Computed values

According to PBEsol, the (110) surface of Fe5Sb4 (space group I4/m) (13.1 Å film) has a mean distance to the nearest neighbour of 2.486 Å, a distance between the film's outermost nuclei of 11.37 Å and a shortest distance between two atoms of 2.371 Å. At the r2SCAN level, the (100) face of YHf2Zr3N6 (space group C2/m, no. 12) (20.6 Å thick) shows a mean distance to the nearest neighbour of 2.237 Å, a distance between the film's outermost nuclei of 18.58 Å and a shortest distance between two atoms of 2.101 Å. According to PBEsol, a (010) film of VHf3NbC5 (thickness ≈ 9 Å, indices referred to the ordered cell, Ta substituted for the outermost Nb) has a mean distance to the nearest neighbour of 2.165 Å, a height between the outermost atoms of 6.891 Å and a distance from a replaced site to the nearest atom of the rest of the film of 2.073 Å. At the HSE06 level, the (11-20) face of In2Al2PAs3 (space group P3m1, no. 156) (6.2 Å thick) shows a mean distance to the nearest neighbour of 2.465 Å, a distance between the film's outermost nuclei of 4.852 Å and a shortest distance between two atoms of 2.297 Å. According to r2SCAN, the (100) face of Ru3Ir (space group Pmmn, no. 59) (4.3 Å thick) has a mean distance to the nearest neighbour of 2.531 Å, a distance between the film's outermost nuclei of 2.039 Å and a shortest distance between two atoms of 2.503 Å. At the r2SCAN level, the (11-20) surface of Ni2Ga2Al (space group P-3m1) (8.0 Å film) shows a mean distance to the nearest neighbour of 2.388 Å, a distance between the film's outermost nuclei of 6.116 Å and a shortest distance between two atoms of 2.360 Å. At the HSE06 level, the (110) face of CdF2 (space group P4_2/mnm, no. 136) (7.2 Å thick) shows a mean distance to the nearest neighbour of 2.176 Å, a distance between the film's outermost nuclei of 6.714 Å and a shortest distance between two atoms of 2.131 Å. At the r2SCAN level, the (100) surface of Ir3CuZn4 (space group I4/mmm) (4.2 Å film) shows a mean distance to the nearest neighbour of 2.579 Å, a distance between the film's outermost nuclei of 2.749 Å and a shortest distance between two atoms of 2.553 Å.